r2SCAN shifted to the HSE06 gap run on Al2Ag5F12 (C2/m) finished: index of refraction at 589 nm for light polarized almost perpendicular to the ac-plane = 2.68, index of refraction at 589 nm for light polarized 6° from the c-axis = 1.82, refractive index at 589 nm nearly parallel to a* = 2.34
r2SCAN shifted to the HSE06 gap run on TiBaTl2F8 (P2/m) finished: refractive index at 589 nm for light polarized at 39° to a = 1.69, index of refraction at 589 nm for light polarized 45° from the c-axis = 1.76, index of refraction along b at a wavelength of 589 nm = 1.76
r2SCAN shifted to the HSE06 gap run on AlIn3O6 (R-3) finished: index of refraction at 589 nm for light polarized perpendicular to the c-axis = 1.97, real part of the refractive index for E ∥ c at 589 nm = 1.96
r2SCAN+rVV10 shifted to the HSE06 gap run on SnGeO3 (P21/c) finished: refractive index at 589 nm nearly parallel to a* = 1.95, index of refraction along b at a wavelength of 589 nm = 1.96, index of refraction at 589 nm for light polarized 7° from the c-axis = 1.99
r2SCAN+rVV10 shifted to the HSE06 gap run on CuMgInTe3 (Cm) finished: index of refraction along b at a wavelength of 589 nm = 2.94, refractive index at 589 nm for light polarized at 5° to a = 3.35, refractive index at 589 nm nearly normal to the ab plane = 3.42
r2SCAN+rVV10 shifted to the HSE06 gap run on MgHgCl4 (C2/m) finished: refractive index at 589 nm for light polarized at 41° to a = 1.88, index of refraction along b at a wavelength of 589 nm = 1.94, index of refraction at 589 nm for light polarized 11° from the c-axis = 1.96
r2SCAN shifted to the HSE06 gap run on BiYO2S (P3m1) finished: index of refraction at 589 nm for light polarized perpendicular to the c-axis = 2.66, real part of the refractive index for E ∥ c at 589 nm = 2.73
r2SCAN shifted to the HSE06 gap run on YbMgCdP2 (P3m1) finished: index of refraction at 589 nm for light polarized perpendicular to the c-axis = 2.83, real part of the refractive index for E ∥ c at 589 nm = 3.34
r2SCAN shifted to the HSE06 gap run on La3BS6 (Cmc2_1) finished: index of refraction for a-polarized light (589 nm) = 2.56, index of refraction along b at a wavelength of 589 nm = 2.50, real part of the refractive index for E ∥ c at 589 nm = 2.59
r2SCAN shifted to the HSE06 gap run on BaTiV2O8 (C2/m) finished: refractive index at 589 nm for light polarized at 16° to a = 2.09, index of refraction along b at a wavelength of 589 nm = 2.11, index of refraction at 589 nm for light polarized 20° from the c-axis = 2.13
r2SCAN shifted to the HSE06 gap run on CaZr4(PO4)6 (calcium zirconium phosphate) (R-3) finished: index of refraction at 589 nm for light polarized perpendicular to the c-axis = 1.67, real part of the refractive index for E ∥ c at 589 nm = 1.68
r2SCAN shifted to the HSE06 gap run on BaSeO3 (barium selenite) (R3c) finished: index of refraction at 589 nm for light polarized perpendicular to the c-axis = 2.00, real part of the refractive index for E ∥ c at 589 nm = 1.85